Computed values

formula; symmetry; functional; remark; result
BiInGa2O6; P-3m1; GGA-PBEsol; without LO-TO splitting; highest zone-center phonon 651 cm⁻¹
Zn2SeTe; R3m; GGA-PBE; -; lowest optical phonon at the zone centre (negative if imaginary) 47.02 cm⁻¹